DD-PBE0 predicts that N on O's site in amorphous In-Zn oxide (In:Zn = 5:1) (at an O site originally bonded to In at 2.05 Å, In at 2.09 Å, In at 2.09 Å) (remark: a learned potential made the glass; not checked against measurements, and a related check on crystals missed; a single hole may be bound too weakly; one site in one model; may include the glass's own relaxation; includes a lasting rearrangement of the glass) has a charge-state transition level (+/0) under the CBM of 0.23 eV, a charge-state transition level (0/−) under the CBM of 0.98 eV, a charge-state transition level (+/0) referenced to the VBM of 2.15 eV and a charge-state transition level (0/−) referenced to the VBM of 1.40 eV. HISS gives an O vacancy with one H inside, in amorphous SnZnO (cation ratio Sn:Zn = 1:1) (average over sites) (remark: a learned potential made the glass; not checked against measurements; some of its traps are shallow in r2SCAN, and may ionise in a larger cell) a charge-state transition level (+/−) under the CBM of -0.21 eV and an EC − ε(+1/-1) after any downhill hop in each charge state of -0.41 eV. r2SCAN predicts that oxygen interstitial (O_i) in amorphous In-Ga oxide with In:Ga = 1:1 (at the position where it settles into a peroxide moiety at charge 0, one O threefold coordinated by In at 2.26, 2.31 and 2.41 Å, the other twofold at 2.16 and 2.30 Å) (remark: a learned potential made the glass; not checked against measurements, and a related check on crystals missed; the RPA puts such levels lower in energy; one site in one model) has a charge-state transition level (0/2−) under the CBM of 0.99 eV. HSE06 predicts that B substituting for O (B_O) in quartz-type GeO₂ (remark: the host's gap may be too narrow) has a charge-state transition level (+/−) under the CBM of 1.19 eV.